{"formula": "cubic LiCaBi", "sg": "F4̄3m, cubic", "xc": "PBE", "energy of formation [eV per atom]": -0.67}
{"formula": "rhombohedral Li₃Ni₂Mn₃O₈", "sg": "R3̄, rhombohedral", "xc": "r2SCAN+rVV10", "energy of formation [eV per atom]": -1.95}
{"formula": "hexagonal LaAuTe", "sg": "P6̄2m, hexagonal", "xc": "PBE", "volume [Å³ per atom]": 29.3}
{"formula": "orthorhombic Y₂Co₂Ga", "sg": "Immm, orthorhombic", "xc": "r2SCAN", "energy of formation [eV per atom]": -0.32}
{"formula": "hexagonal U₂Co₃Al", "sg": "P6₃/mmc, hexagonal", "xc": "PBE", "density [g/cm³]": 12.89, "energy above competing phases [meV/atom]": 45, "cohesive energy [eV/atom]": 5.50, "states at Fermi level [per eV per atom]": 1.60, "experiment": "density 12.97 g/cm³ (MgZn2 type, X-ray density)"}
{"formula": "trigonal Lu₄O₅S", "sg": "P3̄m1, trigonal", "xc": "GW (G₀W₀@r2SCAN)", "calculated band gap [eV]": 4.98}
{"formula": "triclinic CrMoF₅", "sg": "P1̄, triclinic", "xc": "r2SCAN+U", "largest atomic moment [μB]": 2.41, "magnetisation [T]": 0.00, "lead of parallel spins over the best other order [meV per magnetic atom]": -211}
{"formula": "rhombohedral Ta₃VC₃", "sg": "R3m, rhombohedral", "xc": "r2SCAN+rVV10", "net moment [μB per atom]": 0.00}
{"formula": "tetragonal Rb₂Nb₂F₁₁", "sg": "I4/mmm, tetragonal", "xc": "HSE06", "calculated least direct gap [eV]": 0.06}
{"formula": "CaMg2NiO4", "sg": "P4/mmm", "xc": "PBE", "largest atomic moment [μB]": 1.38, "magnetisation [T]": 0.00, "lead of parallel spins over the best other order [meV per magnetic atom]": -278}
{"formula": "cubic KLi₂Bi", "sg": "Fm3̄m, cubic", "xc": "HSE06", "energy of formation [eV per atom]": -0.51}
{"formula": "monoclinic Cs₂BaTe₂", "sg": "C2/c, monoclinic", "xc": "r2SCAN", "net moment [μB per atom]": 0.00}
{"formula": "B2 nickel titanium (2 1 1)", "sg": "Pm3̄m, cubic", "case": "ISPIN = 1", "xc": "r2SCAN", "work function [eV]": 3.79}
{"formula": "Sr2TmTaO6", "sg": "P21/c", "xc": "PBE", "energy of formation [eV per atom]": -3.21}
{"formula": "orthorhombic CaHfO3", "sg": "Pnma", "xc": "HSE06", "calculated band gap [eV]": 6.15}
{"formula": "LiOH·H2O", "sg": "Pm", "xc": "r2SCAN+D4", "calculated band gap [eV]": 5.58}
{"formula": "trigonal VReCl₆", "sg": "P31m, trigonal", "xc": "r2SCAN+U+rVV10", "net moment [μB per atom]": 0.00}
{"formula": "CaAg4Si2", "sg": "Cmmm", "case": "no spin", "xc": "r2SCAN", "bulk modulus [GPa]": 87}
{"formula": "monoclinic K₂HfTe₃", "sg": "C2/m, monoclinic", "xc": "PBE", "energy of formation [eV per atom]": -0.98}
{"formula": "tetragonal Zn₂SiS₄", "sg": "I4̄, tetragonal", "xc": "PBE", "volume [Å³ per atom]": 20.6}
{"formula": "CdC2O5", "sg": "C2", "xc": "HSE06", "calculated least direct gap [eV]": 5.93}
{"formula": "trigonal RbBiMgPdO₆", "sg": "P312, trigonal", "xc": "r2SCAN+rVV10", "shear modulus [GPa]": 29, "Young's modulus [GPa]": 73}
{"formula": "cubic LiTl₂GaF₆", "sg": "Fm3̄m, cubic", "case": "compare: mixture", "xc": "RPBE against the same mixture", "energy in RPBE above the mixture of its competing phases [meV per atom]": 37}
{"formula": "tetragonal Cs₂AuScBr₆", "sg": "I4/mmm, tetragonal", "case": "ISPIN = 1", "xc": "r2SCAN+rVV10", "volume [Å³ per atom]": 33.4}
{"formula": "orthorhombic LiTaCo₂H₆", "sg": "Pmmm, orthorhombic", "case": "ISPIN = 1", "xc": "r2SCAN", "density [g/cm³]": 7.87, "cohesive energy [eV/atom]": 3.37, "states at Fermi level [per eV per atom]": 0.29}
{"formula": "LaRh3CuSi", "sg": "P-6m2", "xc": "r2SCAN", "energy of formation [eV per atom]": -0.72}
{"formula": "monoclinic LaAsOS₂", "sg": "P2₁/c, monoclinic", "xc": "PBE", "density [g/cm³]": 4.18, "energy above competing phases [meV/atom]": -28, "cohesive energy [eV/atom]": 4.97}
{"formula": "BaHPO4·H2O", "sg": "P21", "xc": "an optimally tuned hybrid with spin-orbit coupling", "calculated band gap [eV]": 8.69}
{"formula": "NaYF4", "sg": "P3", "xc": "r2SCAN0", "calculated least direct gap [eV]": 11.34, "density [g/cm³]": 4.39, "energy above competing phases [meV/atom]": -35, "experiment": "NaYF4 (β, fluorite structure, Fm-3m): density 3.87 g/cm³ (298 K)"}
{"formula": "cubic SbOF (antimony(III) oxyfluoride)", "sg": "P2₁3, cubic", "xc": "PBE", "density [g/cm³]": 4.83, "energy above competing phases [meV/atom]": 119, "cohesive energy [eV/atom]": 3.98}
{"formula": "imiterite (Ag₂HgS₂)", "xc": "r2SCAN", "calculated least direct gap [eV]": 0.88}
{"formula": "orthorhombic Cs₂AgF₅", "sg": "F222, orthorhombic", "xc": "r2SCAN", "net moment [μB per atom]": 0.00}